Task: estimate the PBEsol on HSE06 geometries result for manganese replacing hafnium in ordered Hf0.5Zr0.5O2 [#7] (polar orthorhombic phase, Hf and Zr in alternate (001) planes, charge -1, spin 2, about C1 symmetry, nucleus: Zr with 7 O at 2.04 to 2.25 Å, 3.37 Å from the atom with the most spin) (remark: not checked against measurements).
Answer: e²qQ/h (⁹¹Zr) -22.7 MHz